a-SiO2 with a surface OH coverage of 4.1 per nm², triethylaluminium adsorbed, A = 1.45 nm² per cell | ωB97M-V//r2SCAN+rVV10 (remark: not checked against measurements; one patch of a glass that a learned potential made; the slab has a lower form) | molecular adsorption energy (negative if bound) -1.19 eV
wurtzite AlN (space group P63mc), Mo_Al | r2SCAN with HSE06 band edges (remark: less sure for a partly filled d or f shell; an unsure finite-size correction; the host's gap may be too narrow) | transition level above valence band (+3/+2) 1.24 eV | transition level below conduction band (+3/+2) 4.36 eV
rutile TiO2 (space group P42/mnm), H_i-H_i complex, charge 0, spin 1, about C1 symmetry, nucleus: O with 3 Ti at 1.87 to 2.02 Å, 2.02 Å from the atom with the most spin, mean of 2 alike | PBEsol on HSE06 geometries | isotropic ¹⁷O hyperfine coupling a 1.95 MHz | axial ¹⁷O hyperfine coupling b (A∥ = a + 2b) -0.97 MHz | net spin on the atom (in its Voronoi cell) 0.011 electrons
gas-phase reaction TaCl5 → TaCl4 + Cl | a collision-limit estimate on ωB97M(2)//PBE0-D3(BJ) (remark: not checked against measurements) | log10 of an upper bound on the high-pressure rate constant in s⁻¹ (200 °C) -21.2 | log10 of an upper bound on the high-pressure rate constant in s⁻¹ (300 °C) -14.5 | log10 of an upper bound on the high-pressure rate constant in s⁻¹ (400 °C) -9.8